Calculated properties

Task: estimate the LAK on r2SCAN geometries result for an In atom (bonded to 6 O at 2.08 to 2.25 Å) in In-Ga-O in the amorphous phase (In:Ga at. ratio 3:1) (defect-free, quenched sample 7) (remark: such values missed their lab check, which had only other elements; a learned potential made the glass).
Answer: quadrupole coupling C_Q of ¹¹⁵In 141 MHz

Q: What does DLPNO-CCSD(T)/CBS//B3LYP-D4 plus ωB97M-V/SMD solvation give for the aqueous cleavage of the Si-Cl bond of Si(SiH3)3-Cl (a cluster model of silicon after a halogen's etch) by F⁻ (1 further explicit water, etchant at 1 mol/L, associative path) (remark: this method missed its lab check; no saddle was found, so a constrained structure stands in for it; with so few waters the separated reactants lie too high, so the etchant seems too reactive)?
A: The Gibbs energy of the first transition state relative to the separated reactants (Si-F forms, 25 °C) is 26.8 kJ/mol and the Gibbs energy of the second transition state relative to the separated reactants (Si-Cl breaks, 25 °C) is -62.5 kJ/mol.

Task: estimate the ωB97M-V//ωB97X-D3(BJ) result for the gas-phase ion-pair formation e⁻ + Hf(OMe)4(OMe2) → Hf(OMe)4⁻ + Me2O⁺ + e⁻ (remark: not checked against measurements).
Answer: thermochemical threshold energy at 0 K 11.01 eV

Q: What does ωB97X-D3(BJ) give for the transition state of the gas-phase ligand exchange Ti(CH3)2CpCl + Al(CH3)3 → Ti(CH3)3Cp + Al(CH3)2Cl (singlet path)?
A: The magnitude of the imaginary frequency is 68 cm-1 and the total Hirshfeld charge on the first reactant's atoms is 0.23 e.

Q: What does DFT-r2SCAN give for an O atom (bonded to 2 In and 2 Ga; 3.73 Å from the defect) at an O vacancy holding one H (charge +1; as H on metal; the missing O was bonded to 2 In, 1 Ga and 1 Zn; nearest metals In at 2.0 Å, In at 2.1 Å, Ga at 2.7 Å, Zn at 2.9 Å and Zn at 3.0 Å) in a-InGaZnO (In:Ga:Zn = 3:2:1) (remark: not checked against measurements; a learned potential made the glass; without the cell's charged background, about 0.2 eV higher per unit of positive charge; with the core hole its sign may differ)?
A: The initial-state O 1s binding-energy shift (relative to its element's mean in the defect-free film) is 0.21 eV and the initial-state O 1s binding-energy shift (relative to the same atom without the defect) is 0.06 eV.

Q: What does r2SCAN on r2SCAN+rVV10 geometries give for an N atom (in CH6AlN2; bonded to 2 H and N, and to Si of the surface) of the adsorbed product of the step O-AlMe2* + N2H4 → O-AlMe(NHNH2)* + CH4 (earlier: AlMe3 monomer binds at O-H and loses Me as CH4) on silanol-terminated SiO₂ (α-cristobalite, (101) face) with 4.9 single ≡Si–OH sites per nm² (coverage 0.61 per nm²) (remark: the product may have lower forms)?
A: The Bader charge of N (ground state) is -0.94 e, the Bader charge of N (with the core hole, counting its charge) is -1.03 e and the adsorbate's gain of Bader electrons with the core hole (which overstates the charge transfer) is 0.16.

Task: estimate the r2SCAN on HSE06 geometries result for Mo substituting for Ga in alpha-gallium(III) nitride (charge +1, spin 1, about C3v symmetry, nucleus: Mo with 4 N at 1.97 to 2.02 Å, part of the defect and with the most spin).
Answer: net spin on the atom (in its Voronoi cell) 1.522 electrons

Q: What does BEEF-vdW on rev-vdW-DF2 geometries give for an ordered monolayer of the carboxylic acid C13H26O2 (R-COOH → RCOO* + H*, R = dodecyl, H* on a surface anion) on unfunctionalized AlN(101̄0) (remark: this kind of calculation missed its lab check)?
A: The packing density with the lowest energy per molecule (out of 2.59, 3.24 and 4.32) is 3.24 molecules/nm².

Q: What does PBE0-D3(BJ)//ωB97X-D3(BJ) give for the gas-phase dissociation CoFCl(tmeda) → CoFCl + tmeda (tmeda: tetramethylethylenediamine) (remark: not checked against measurements)?
A: The bond dissociation energy at 0 K is 2.24 eV.

Q: What does DFT-r2SCAN give for an O vacancy with added SH near the interface of amorphous SiO₂ on amorphous InGaZnO₄ (1.3 Å into the amorphous InGaZnO4 from interface 1) (remark: one site in one model; a lower structure may be missing; the passivant doesn't stay bonded at the defect; includes a wider rearrangement of the stack; not checked against measurements)?
A: The binding energy (positive if bound) relative to a free SH radical (charge +2 before and after) is 1.44 eV and the binding energy (positive if bound) relative to a free SH radical (Fermi level at the CBM of amorphous InGaZnO4) is 2.82 eV.

Q: What does DFT-r2SCAN give for an O atom (bonded to 2 In, 1 Ga and 1 Zn; 3.01 Å from the defect) at interstitial H (charge +1; as a hydroxyl; nearest metals Ga at 2.5 Å, In at 2.6 Å, In at 2.8 Å, In at 2.8 Å and In at 3.1 Å) in a-InGaZnO (In:Ga:Zn = 2:3:1) (remark: such values missed their lab check; a learned potential made the glass)?
A: The quadrupole coupling C_Q of ¹⁷O is 2.87 MHz and the field-gradient asymmetry η is 0.32.

Task: estimate the DFT-HSE06 result for C14 YOs2 [P63/mmc] (remark: not checked against measurements; the lattice has imaginary phonons at 295 K in one or more functionals; this method has a lower state, which isn't used).
Answer: product ρλ of resistivity and mean free path (constant mean free path, along a) 14.1 ×10⁻¹⁶ Ω m², product ρλ of resistivity and mean free path (constant mean free path, along c) 9.50 ×10⁻¹⁶ Ω m² and product ρλ of resistivity and mean free path (constant mean free path, averaged over directions) 12.2 ×10⁻¹⁶ Ω m²

Task: estimate the PBEsol on rescaled r2SCAN geometries result for cleavage along a (101̄0) plane doped with Si at Ta sites in tantalum mononitride [P6̄m2] (WC-type structure, 2.95 Si per nm² or 1 per 4 primitive cells of the plane, neutral cell, cut between atomic planes 1.70 Å apart, with N outermost on one side and Ta on the other) (remark: not checked against measurements; may be of another magnetic state; the clean faces are a reconstruction, which may need heat to form).
Answer: change in the relaxed work of separation per Si atom (its segregation energy from the crystal to the new surface, negative if it embrittles) -0.84 eV, relative change in the relaxed work of separation (from the pure crystal's) -9.5 % and relaxed work of separation (both faces together) 3.80 J/m²

Q: What does DFT-PBEsol give for 1L Al₂S₂Se (α-In₂Se₃ prototype, bottom→top S-Al-Se-Al-S) (in a form that is polar, but stacked as AbBaC, on the polar form's lattice) (remark: not checked against measurements)?
A: The energy relative to the polar form is -9.17 meV per 5-atom cell.

Q: What does B3LYP-D4/C-PCM with no outer waters give for aqueous [Ta(C7H4O3)(OH)3(H2O)] (distorted octahedral, singlet, ligand bound by 1 carboxyl O and 1 phenolic O; ligand, in any protonation state: salicylate)?
A: The O-H bond length of the most positive H is 0.972 Å, the zero-point energy is 417.6 kJ/mol and the coordination number of Ta is 6.

Task: estimate the transition-state theory with Eckart tunneling on ωB97M-V//ωB97X-D3(BJ) result for the protolysis reaction ReF₆(g) + HN(CH₃)₂(g) → Re(N(CH₃)₂)F₅(g) + HF(g) (remark: this method missed its lab check on rates; strong spin-orbit coupling is left out).
Answer: log10 of the reaction probability per collision (100 °C, high-pressure limit) -10.5, log10 of the reaction probability per collision (200 °C, high-pressure limit) -9.5, log10 of the reaction probability per collision (300 °C, high-pressure limit) -8.8 and log10 of the reaction probability per collision (400 °C, high-pressure limit) -8.4

Q: What does r2SCAN+rVV10 give for the reaction OH* + EtOH → OEt* + H2O (surface group's replacement) on hydroxylated monoclinic HfO2(-111), with 2.3 terminal OH and 2.3 bridging OH per nm² (1.31 nm² cell)?
A: The calculated gap of the thin slab with its surface states (before the step) is 4.84 eV and the calculated gap of the thin slab with its surface states (after the step, with any gaseous product gone) is 4.37 eV.

Task: estimate the ωB97X-D3(BJ) result for the transition state for gas-phase oxidative addition of N₂H₄ to CuI to give Cu(NH₂)₂I (singlet path) (remark: spin-contaminated).
Answer: N-N distance (breaking bond) 2.05 Å, N-N Mayer bond order (breaking bond) 0.55, Cu-N distance (forming bond) 1.88 Å and Cu-N Mayer bond order (forming bond) 0.67

Task: estimate the DFT-r2SCAN result for O substituting for N neighboring B substituting for Si in β-trisilicon tetranitride (on the N site with 3 Si neighbours at a mean 1.74 Å, net spin 1 μB at charge -1 and 0 μB at charge -2, in a metastable form at charge -2) (remark: one charge is never the lowest (negative U); the pair isn't bound at some charges; this method missed its lab check).
Answer: transition level above valence band (-1/-2) 4.67 eV and transition level below conduction band (-1/-2) 0.32 eV

Task: estimate the RPBE//rev-vdW-DF2 result for H loss from adsorbed SiH₃N(CH₃)₂ to give SiH₂N(CH₃)₂* and H* on the Ni/Si termination of NiSi(111) after preadsorption of 6.9 Cl atoms nm⁻² (1.16 nm² cell) (remark: the surface itself rearranges; the layer rearranges into a higher form than its reference, and a lower one may exist; the clean surface's value is doubtful; it binds differently on the clean surface).
Answer: energy of the transition state less that on the clean surface, both relative to the gas 1.64 eV

Q: What does DFT (LDA) give for the 16-formula-unit cell of α-PbO₂-phase TiO₂ containing 1 Sc and 1 Sb in place of Ti atoms (lowest arrangement found, stress-free) (remark: the same calculation in r2SCAN+rVV10 missed its lab check; these methods wrongly put other TiO2 phases below rutile; the α-PbO2-type cell's phonons weren't tested)?
A: The energy relative to the rutile phase is -29.9 meV per formula unit.

Task: estimate the r2SCAN on HSE06 geometries result for Ti substituting for Hf neighboring antisite Si on the Hf sublattice in zircon-type hafnium orthosilicate (charge -1, spin 1/2, about Cs symmetry, nucleus: Ti with 7 O at 1.97 to 2.21 Å, part of the defect and with the most spin).
Answer: net spin on the atom (in its Voronoi cell) 0.918 electrons

Q: What does LAK on r2SCAN geometries give for a Zn atom (bonded to 5 O; 3.53 Å from the defect) at an O vacancy (charge +2; the missing O was bonded to 2 In and 1 Ga; nearest metals In at 2.0 Å, Ga at 2.1 Å, Ga at 2.5 Å, In at 2.7 Å and Ga at 3.3 Å) in amorphous InGaZnO4 (cooled at 3 K/ps) (remark: such values missed their lab check; a learned potential made the glass)?
A: The quadrupole coupling C_Q of ⁶⁷Zn is 13.5 MHz.

Task: estimate the PBEsol on HSE06 geometries result for S substituting for C neighboring Ga substituting for Si in 4H-carborundum (4H polytype, charge 0, spin 1/2, on the hexagonal site of C and the hexagonal site of Si, about C1 symmetry, nucleus: C with 4 Si at 1.87 to 1.90 Å, 4.52 Å from the atom with the most spin) (remark: may not be the lowest state of this charge; the cell is far too small for this state; sensitive to the k-mesh).
Answer: net spin on the atom (in its Voronoi cell) 0.011 electrons